wurtzite ZnO(10-10), initially bare, with O replaced by 2 F at 0.7 per nm², recoil ejection of Zn from the surface, Zn kicked along the outward surface normal, bonded by 2 Zn-O and 2 Zn-F bonds, 1.36 Å beneath the topmost atom, 1.34 nm² supercell, T = 0 K / r²SCAN / mean length of its Zn–O bonds with the surface prior to the kick 1.94 Å / mean length of its Zn–F bonds with the surface prior to the kick 2.00 Å / pre-recoil Bader charge QB of the Zn that receives the kick 1.36 e / avg. Bader charge (bonded F neighbors, pre-kick) -0.76 e / avg. Bader charge (bonded O neighbors, pre-kick) -1.26 e